- Mo2Al2C (P63/mmc, hexagonal): BEEF-vdW DOS near EF (about ±0.2 eV) 0.401 states/eV per atom
- Mn14CrCo (P4/mmm), at 8 GPa: MEAM (force field) volume 12 Å^3/atom